Calculated properties

HSE06 on r2SCAN geometries gives a Zn atom (bonded to 4 O; 2.54 Å from the defect) at interstitial H (charge -1; as a hydroxyl; nearest metals Ga at 2.4 Å, Ga at 2.5 Å, Zn at 2.5 Å, Ga at 2.6 Å and In at 2.7 Å) in amorphous phase of InGaZnO4 (3 K/ps quench) (remark: such values missed their lab check; a learned potential made the glass; metals trap two of the electrons, and in HSE06 such forms are almost never as stable as charge +1; includes a lasting rearrangement of the glass) a ⁶⁷Zn C_Q of 15.3 MHz.